When the gas-phase abstraction Pt(CH3)3Cp + F → Pt(CH2)(CH3)2Cp + HF is calculated with ωB97X-D3(BJ), the length of the reacting C–H bond in the first reactant is 1.10 Å, the C–H Mayer bond order in the first reactant (reacting bond) is 0.94, the Hirshfeld charge of Pt in the first reactant is 0.49 e and the Hirshfeld (stockholder) charge on the carbon atom at the site of reaction in the first reactant is -0.22 e.